Computed values

With optPBE-vdW, we obtain for Zr₃S₃SeTe₂ in Cm ((001)-plane biaxial strain: +1.5%) a strain-induced change in total energy of 4.750 meV/atom and an average of the two in-plane principal stresses (tension taken as positive) of 1.868 GPa.
With GFN1-xTB (tight binding), we obtain for ordered AlP₀.₈As₀.₂ in I4̄m2 ([100] axis strained by -3.6%, remaining dimensions unchanged) a strain-induced change in total energy of 11.72 meV/atom and a σ (uniaxial, tension positive) of -5.043 GPa.
With PET-MAD-S 1.6 (machine-learned potential), we obtain for CdCN₂ in R3̄m ((0001)-plane biaxial strain: -0.5%) a strain-induced change in total energy of 0.262 meV/atom and an average of the two in-plane principal stresses (tension taken as positive) of -0.641 GPa.
Calculations on ordered Ba₀.₅Ca₀.₅As in P6̄m2 ([11̄00] axis strained by +2%, remaining dimensions unchanged) with SG4 yield a strain-induced change in total energy of 2.647 meV/atom and a σ (uniaxial, tension positive) of 1.446 GPa.
With GGA-PBEsol, we obtain for Sc₂Se₂Te in Immm ((100)-plane biaxial strain: +1.5%) a strain-induced change in total energy of 3.471 meV/atom and an average of the two in-plane principal stresses (tension taken as positive) of 1.558 GPa.
With GGA-PBEsol, we obtain for Ga₂AlP₂As in P3m1 (+3.6% equibiaxial strain in (0001), other strain components zero) a strain-induced change in total energy of 29.92 meV/atom and an average of the two in-plane principal stresses (tension taken as positive) of 6.041 GPa.
Calculations on Ga2SbS4 in I4/m (+2.4% biaxial strain in the (001) plane) with r²SCAN yield a strain-induced change in total energy of 3.477 meV/atom and an average of the two in-plane principal stresses (tension taken as positive) of 0.820 GPa.
Calculations on TiNBr in R3̄m (uniaxial [112̄0] strain of -1%) with r2SCAN+rVV10 yield a strain-induced change in total energy of 0.732 meV/atom and a σ (uniaxial, tension positive) of -1.464 GPa.
Calculations on rock-salt MgSe (uniaxial [001] strain of -1.2%) with PET-OMat-S (machine-learned potential) yield a strain-induced change in total energy of 0.971 meV/atom and a σ (uniaxial, tension positive) of -1.283 GPa.
With r²SCAN, we obtain for TaW3Mo4 in Pmmm (+1.5% biaxial strain in the (100) plane) (remark: doubtful) a strain-induced change in total energy of 12.52 meV/atom.
With LDA, we obtain for SnGeS4 in I-4 (+3% biaxial strain in the (100) plane) a strain-induced change in total energy of 6.440 meV/atom and an average of the two in-plane principal stresses (tension taken as positive) of 1.459 GPa.
With PET-OMAD-S (machine-learned potential), we obtain for ordered Ga₀.₂₅Al₀.₇₅N in Amm2 ((001)-plane biaxial strain: -0.5%) a strain-induced change in total energy of 0.456 meV/atom and an average of the two in-plane principal stresses (tension taken as positive) of -1.373 GPa.
With MACE-MPA-0 (machine-learned potential), we obtain for cubic spinel CdIn₂O₄ ((111)-plane biaxial strain: +2.4%) a strain-induced change in total energy of 10.83 meV/atom and an average of the two in-plane principal stresses (tension taken as positive) of 4.856 GPa.
With PET-MAD-S 1.6 (machine-learned potential), we obtain for CuAgHgSnS4 in I-4 (+0.75% biaxial strain in the (001) plane) a strain-induced change in total energy of 0.408 meV/atom and an average of the two in-plane principal stresses (tension taken as positive) of 0.381 GPa.
With GGA-PBEsol, we obtain for MgBeGe₂P₄ in I4̄ ((110)-plane biaxial strain: +2%) a strain-induced change in total energy of 7.635 meV/atom and an average of the two in-plane principal stresses (tension taken as positive) of 3.081 GPa.
With r²SCAN, we obtain for AgInTe₂ in I4̄2m (+1% equibiaxial strain in (110), other strain components zero) a strain-induced change in total energy of 1.020 meV/atom and an average of the two in-plane principal stresses (tension taken as positive) of 0.452 GPa.